formula	space group	system	theory	remark	average electron effective mass [m_0]
manganese(IV) oxide (MnO2)	P4_2nm, no. 102	P = 4 GPa	GGA-PBE	-	1.35
PbSrZr2O6	R3m	-	GGA-PBEsol	doubtful	0.46
Zn3S2Se	P3m1, no. 156	under biaxial strain of -1.2% in the (11-20) plane	LDA	-	0.13
ordered Cd0.2Zn0.8Se	I-4m2, no. 119	-	PBE+D3	-	0.08